YZnIn (Imma), +1.5% uniaxial strain along [010] | DFT (PBEsol) | density of states within about 0.2 eV of the Fermi level: 0.807 states/eV per atom
sinoite (disilicon dinitride oxide), +3.6% biaxial strain in the (010) plane, other dimensions held | DFT-LDA | theoretical smallest direct gap: 4.176 eV
Al₅NP₄ (Imm2), -1.6% uniaxial strain along [010] | SCAN | theoretical smallest direct gap: 0.965 eV
Ge2N2Te, sheet | DFT (PBEsol) | energy of formation: 0.3 eV per atom
CsCl-type titanium aluminide | PBEsol+U (remark: without LO-TO splitting) | top optical phonon: 323 cm⁻¹
NbVK₂O₆ (Fm-3m) | SevenNet-0 (machine-learned potential) (remark: without LO-TO splitting) | top optical phonon: 804 cm⁻¹
AgRbF₃ (Pm-3m) | WC | density of states within about 0.2 eV of the Fermi level: 0.257 states/eV per atom
RuTiSr₃O₇ (I4mm), -4.5% biaxial strain in the (110) plane, other dimensions held | DFT (PBEsol) | density of states within about 0.4 eV of the Fermi level: 0.258 states/eV per atom | spin polarisation near the Fermi level: 2.94 % | energy relative to the unstrained cell: 68.67 meV/atom | mean in-plane stress, positive in tension: -21.33 GPa
CuAl5 (P-3m1), -1.5% uniaxial strain along [0001] | MACE-MPA-0 (machine-learned potential) | volume: 15 Å³ per atom
GaIn₃N₄ (Pm), -0.75% biaxial strain in the (001) plane | DFT-LDA (remark: doubtful: the gap is so narrow that the bands may be crossed or inverted) | theoretical band gap: 0.1 eV
Ga₃PAsSb (P3m1) | MACE-MPA-0 (machine-learned potential) | bulk modulus: 58 GPa
NiYCsF₆ (Imma) | PBE+U | energy of formation: -3.5 eV per atom